Simulation summary

| Formula | Symmetry | Case | expt. | Method | Remark | Result |
|---|---|---|---|---|---|---|
| ordered Mg0.25Cd0.75S | #38 | neutral Mg_i, 32 atoms/cell | - | DFT (PBE) | - | calculated largest gap near E_F 1.059 eV; calculated energy gap between occupied and unoccupied states 0.286 eV |
| MgZn5O6 | #156 | N_O (site 1 of 6), on 1 of 24 sublattice sites | - | DFT (PBE) | - | calculated largest gap near E_F 0.675 eV; calculated energy gap between occupied and unoccupied states 0.000 eV |
| HfSnSe4 | #164 | Cl_Se (next to 3 Hf), on 1 of 16 sublattice sites | - | PBE+D3(BJ) | - | calculated largest gap near E_F 0.375 eV; calculated energy gap between occupied and unoccupied states 0.000 eV |
| Li3NbS4 | #215 | - | - | rSCAN | - | calculated largest gap near E_F 3.088 eV; calculated energy gap between occupied and unoccupied states 3.088 eV |
| In4TeSeS2 | #156 | - | - | r²SCAN+D4 | - | calculated largest gap near E_F 0.600 eV; calculated energy gap between occupied and unoccupied states 0.600 eV |
| In2GaP3 | #119 | neutral Ga_In, biaxial ε_∥ = -1%, (001) plane in the ordered lattice's basis, cell size 30 atoms | - | PBEsol+D3 | - | calculated largest gap near E_F 0.836 eV; calculated energy gap between occupied and unoccupied states 0.836 eV |
| ordered Ge1.5Si1.5N4 | #6 | - | - | HSE06@PBE | - | calculated largest gap near E_F 4.834 eV; calculated energy gap between occupied and unoccupied states 4.834 eV |
| PtPdSe2S2 | #14 | neutral Pt_Pd, 24 atoms/cell | - | HSE06@PBE | doubtful: the k-points may have missed a band edge, or a crossing of bands | calculated largest gap near E_F 1.246 eV; calculated energy gap between occupied and unoccupied states 1.246 eV |
| ordered In0.75Ga0.25Se | #156 | Pb_In (site 1 of 3), 16.7% Pb-doped | - | r²SCAN+rVV10 | - | calculated largest gap near E_F 0.222 eV; calculated energy gap between occupied and unoccupied states 0.000 eV |
| HfZrS2Se2 | #156 | - | - | HSEsol | - | calculated largest gap near E_F 1.071 eV; calculated energy gap between occupied and unoccupied states 1.071 eV |
| zincochromite (ZnCr2O4) | - | - | - | r2SCAN meta-GGA | not the ground state | calculated largest gap near E_F 2.096 eV; calculated energy gap between occupied and unoccupied states 2.096 eV |
| ordered Al0.25Ga0.75P | #111 | biaxially strained by +2.4% in the (001) plane | - | HSE06@PBE | - | calculated largest gap near E_F 1.898 eV; calculated energy gap between occupied and unoccupied states 1.898 eV |
| Mg2HgZnO4 | #38 | - | - | HSE06 hybrid DFT | - | calculated largest gap near E_F 2.022 eV; calculated energy gap between occupied and unoccupied states 2.022 eV |
| Ga3AlP3As | #160 | neutral P_As, 32 atoms/cell | - | HSE06@PBE | - | calculated largest gap near E_F 2.040 eV; calculated energy gap between occupied and unoccupied states 2.040 eV |
| InGaAlN3 | #156 | - | - | WC | - | calculated largest gap near E_F 0.668 eV; calculated energy gap between occupied and unoccupied states 0.668 eV |
| WMoSSe3 | #156 | - | - | GFN1-xTB (tight binding) | - | calculated largest gap near E_F 1.251 eV; calculated energy gap between occupied and unoccupied states 1.251 eV |
| CsRbB2C14 | Cm | neutral B vacancy, 36-atom cell | - | HSE06@PBE | - | calculated largest gap near E_F 1.611 eV; calculated energy gap between occupied and unoccupied states 1.611 eV; total magnetic moment per cell 1 μ_B; largest local spin magnetic moment μ_spin 0.289 μ_B |
| ZnIn2Se4 | #82 | neutral Vac_Zn, -1% biaxial strain in the (001) plane, 35-atom supercell | undoped ZnIn2Se4 (defect chalcopyrite, I-4): band gap = 1.82 eV (photoelectric) | HSE06 hybrid DFT | - | calculated largest gap near E_F 1.350 eV; calculated energy gap between occupied and unoccupied states 0.080 eV; largest local spin magnetic moment μ_spin 0.230 μ_B |
| CuPt-ordered In0.5Ga0.5P | - | neutral Ga_In, 28 atoms/cell | undoped In0.5Ga0.5P (CuPt-ordered, R3m): band gap = 1.85 eV (298 K, ordered alloy, smallest gap observed) | HSE06@PBE | - | calculated largest gap near E_F 1.688 eV; calculated energy gap between occupied and unoccupied states 1.688 eV |
| ordered Cd0.5Zn0.5Te | #156 | neutral Vac_Te (site 3 of 6), 36 atoms/cell | - | HSE06@PBE | - | calculated largest gap near E_F 1.456 eV; calculated energy gap between occupied and unoccupied states 1.456 eV |
| B3 MgO | - | - | MgO (magnesia, Fm-3m): band gap = 7.8 eV | r2SCAN meta-GGA | - | calculated largest gap near E_F 4.345 eV; calculated energy gap between occupied and unoccupied states 4.345 eV |
| PbZnO2 | #129 | at a (001) biaxial strain of +2%, indices referred to the ordered structure's axes | - | revPBE | - | calculated largest gap near E_F 0.426 eV; calculated energy gap between occupied and unoccupied states 0.426 eV |
| sinoite (Si2N2O) | - | Ge_Si, on 1 of 12 sublattice sites | - | HSE06@PBE | - | calculated largest gap near E_F 6.084 eV; calculated energy gap between occupied and unoccupied states 6.084 eV |
| In2SeS | P-6m2 | - | - | HSE06@PBE | - | calculated largest gap near E_F 1.237 eV; calculated energy gap between occupied and unoccupied states 1.237 eV |